compound	space group	functional	result
Ho₂Si₂O₇	P1̄	DFT-r2SCAN	closest Si–O contact distance 1.59 angstrom; closest Ho–O contact distance 2.18 angstrom
PbCl2-type SnCl₂	-	r2SCAN+rVV10	elastic constant C11 33.9 GPa; elastic constant C12 23.8 GPa; elastic constant C13 6.7 GPa; elastic constant C22 44.0 GPa; elastic constant C23 18.1 GPa; elastic constant C33 29.4 GPa
Ti₅GaSe₈	P1	DFT-r2SCAN	N(EF) 0.34 per eV per atom
MnLiI₃	C2/m	r2SCAN+U+rVV10	mean Bader effective charge QB of Li 0.91 e; mean Bader effective charge QB of Mn 1.16 e; mean Bader effective charge QB of I -0.69 e